Simulation summary

According to DFT-PBEsol, a Be interstitial (Beᵢ) in anatase (TiO₂) (lowest-energy state along the hop path) (remark: not checked against measurements) has a lowest principal value of the elastic dipole (positive if it expands the crystal) (charge +2, Fermi level at the valence band top) of 3.9 eV, a middle principal value of the elastic dipole (positive if it expands the crystal) (charge +2, Fermi level at the valence band top) of 3.9 eV and a highest principal value of the elastic dipole (positive if it expands the crystal) (charge +2, Fermi level at the valence band top) of 6.8 eV.

According to DFT-HSE06, the Mg–Mg complex (Mg_Ga–Mg_Ga) in α-GaN (most favourable atomic arrangement for each defect charge) (remark: not checked against measurements) has a lowest principal value of the elastic dipole (positive if it expands the crystal) (charge -1, Fermi level at the valence band top) of 5.0 eV, a middle principal value of the elastic dipole (positive if it expands the crystal) (charge -1, Fermi level at the valence band top) of 9.8 eV and a highest principal value of the elastic dipole (positive if it expands the crystal) (charge -1, Fermi level at the valence band top) of 10.3 eV.

According to DFT-r2SCAN, the Hf–N complex (Hf_Ga–N_O) in beta-Ga₂O₃ (most favourable atomic arrangement for each defect charge) (remark: not checked against measurements) has a lowest principal value of the elastic dipole (positive if it expands the crystal) (charge 0) of 10.4 eV, a middle principal value of the elastic dipole (positive if it expands the crystal) (charge 0) of 11.5 eV and a highest principal value of the elastic dipole (positive if it expands the crystal) (charge 0) of 13.4 eV.

According to DD-r2SCAN, the Ca–Zr complex (Ca_Al–Zr_Al) in sapphire (Al₂O₃) (most favourable atomic arrangement for each defect charge) (remark: the supercell may bias an open shell's anisotropy; not checked against measurements) has a lowest principal value of the elastic dipole (positive if it expands the crystal) (charge +1, Fermi level at the valence band top) of 38.1 eV, a middle principal value of the elastic dipole (positive if it expands the crystal) (charge +1, Fermi level at the valence band top) of 38.3 eV and a highest principal value of the elastic dipole (positive if it expands the crystal) (charge +1, Fermi level at the valence band top) of 43.6 eV.

According to DFT-r2SCAN, S on O's site next to Zr on Si's site in alpha-quartz SiO2 in P3221 (in its lowest form at each charge) (remark: depends on the cell's size; not checked against measurements) has a lowest principal value of the elastic dipole (positive if it expands the crystal) (charge +2, Fermi level at the valence band top) of -11.2 eV, a middle principal value of the elastic dipole (positive if it expands the crystal) (charge +2, Fermi level at the valence band top) of 4.5 eV and a highest principal value of the elastic dipole (positive if it expands the crystal) (charge +2, Fermi level at the valence band top) of 19.6 eV.

At the DFT-r2SCAN level, the Si–Ti complex (Si_Al–Ti_Al) in 2H-AlN (most favourable atomic arrangement for each defect charge) (remark: not checked against measurements) shows a lowest principal value of the elastic dipole (positive if it expands the crystal) (charge -1, Fermi level at the valence band top) of -2.8 eV, a middle principal value of the elastic dipole (positive if it expands the crystal) (charge -1, Fermi level at the valence band top) of 11.1 eV and a highest principal value of the elastic dipole (positive if it expands the crystal) (charge -1, Fermi level at the valence band top) of 14.2 eV.

At the DFT-HSE06 level, the vacancy–H complex (Vac_Ge–Hᵢ) in diamond-cubic Ge (most favourable atomic arrangement for each defect charge) shows a lowest principal value of the elastic dipole (positive if it expands the crystal) (charge -2, Fermi level at the valence band top) of -10.2 eV, a middle principal value of the elastic dipole (positive if it expands the crystal) (charge -2, Fermi level at the valence band top) of -1.9 eV and a highest principal value of the elastic dipole (positive if it expands the crystal) (charge -2, Fermi level at the valence band top) of -0.6 eV.

At the DFT-r2SCAN level, Mo on Zr's site in monoclinic ZrO2 in P21/c (in its lowest form at each charge) (remark: the supercell may bias an open shell's anisotropy; not checked against measurements) shows a lowest principal value of the elastic dipole (positive if it expands the crystal) (charge 0) of -5.9 eV, a middle principal value of the elastic dipole (positive if it expands the crystal) (charge 0) of -5.3 eV and a highest principal value of the elastic dipole (positive if it expands the crystal) (charge 0) of -2.5 eV.

According to DFT-r2SCAN, Ag on Zn's site next to N on O's site in wurtzite ZnO in P63mc (in its lowest form at each charge) (remark: not checked against measurements) has a lowest principal value of the elastic dipole (positive if it expands the crystal) (charge 0) of 5.1 eV, a middle principal value of the elastic dipole (positive if it expands the crystal) (charge 0) of 5.6 eV and a highest principal value of the elastic dipole (positive if it expands the crystal) (charge 0) of 8.0 eV.

According to DFT-r2SCAN, Zn on Sn's site next to interstitial H in rutile SnO2 in P42/mnm (in its lowest form at each charge) (remark: not checked against measurements) has a lowest principal value of the elastic dipole (positive if it expands the crystal) (charge -1, Fermi level at the valence band top) of 0.2 eV, a middle principal value of the elastic dipole (positive if it expands the crystal) (charge -1, Fermi level at the valence band top) of 3.4 eV and a highest principal value of the elastic dipole (positive if it expands the crystal) (charge -1, Fermi level at the valence band top) of 5.9 eV.

At the DFT-r2SCAN level, the Be–Cl complex (Be_Si–Cl_C) in 4H-SiC (most favourable atomic arrangement for each defect charge) (remark: not checked against measurements) shows a lowest principal value of the elastic dipole (positive if it expands the crystal) (charge +1, Fermi level at the valence band top) of 6.8 eV, a middle principal value of the elastic dipole (positive if it expands the crystal) (charge +1, Fermi level at the valence band top) of 11.2 eV and a highest principal value of the elastic dipole (positive if it expands the crystal) (charge +1, Fermi level at the valence band top) of 12.0 eV.

According to DD-r2SCAN, the Si–Si complex (Si_Ga–Si_Ga) in zinc-blende GaP in F4̄3m (most favourable atomic arrangement for each defect charge) (remark: not checked against measurements) has a lowest principal value of the elastic dipole (positive if it expands the crystal) (charge 0) of -6.0 eV, a middle principal value of the elastic dipole (positive if it expands the crystal) (charge 0) of -4.4 eV and a highest principal value of the elastic dipole (positive if it expands the crystal) (charge 0) of 1.7 eV.

At the DFT-r2SCAN level, the Hf–Hf complex (Hf_Si–Hf_Si) in beta-Si₃N₄ in P6₃/m (most favourable atomic arrangement for each defect charge) (remark: not checked against measurements) shows a lowest principal value of the elastic dipole (positive if it expands the crystal) (charge -2, Fermi level at the valence band top) of 26.6 eV, a middle principal value of the elastic dipole (positive if it expands the crystal) (charge -2, Fermi level at the valence band top) of 40.1 eV and a highest principal value of the elastic dipole (positive if it expands the crystal) (charge -2, Fermi level at the valence band top) of 50.3 eV.

At the DFT-HSE06 level, Bi on Si's site next to S on Si's site in diamond cubic Si in Fd-3m (in its lowest form at each charge) shows a lowest principal value of the elastic dipole (positive if it expands the crystal) (charge +1, Fermi level at the valence band top) of 3.6 eV, a middle principal value of the elastic dipole (positive if it expands the crystal) (charge +1, Fermi level at the valence band top) of 3.6 eV and a highest principal value of the elastic dipole (positive if it expands the crystal) (charge +1, Fermi level at the valence band top) of 16.2 eV.

According to DFT-HSE06, the Sr–W complex (Sr_Hf–W_Hf) in baddeleyite-type HfO₂ (most favourable atomic arrangement for each defect charge) (remark: the supercell may bias an open shell's anisotropy; not checked against measurements) has a lowest principal value of the elastic dipole (positive if it expands the crystal) (charge -1, Fermi level at the valence band top) of 5.7 eV, a middle principal value of the elastic dipole (positive if it expands the crystal) (charge -1, Fermi level at the valence band top) of 10.7 eV and a highest principal value of the elastic dipole (positive if it expands the crystal) (charge -1, Fermi level at the valence band top) of 16.4 eV.

According to DFT-r2SCAN, an Al interstitial (Alᵢ) in cubic BN (lowest-energy state along the hop path) (remark: not checked against measurements) has a lowest principal value of the elastic dipole (positive if it expands the crystal) (charge +3, Fermi level at the valence band top) of 36.3 eV, a middle principal value of the elastic dipole (positive if it expands the crystal) (charge +3, Fermi level at the valence band top) of 41.7 eV and a highest principal value of the elastic dipole (positive if it expands the crystal) (charge +3, Fermi level at the valence band top) of 41.7 eV.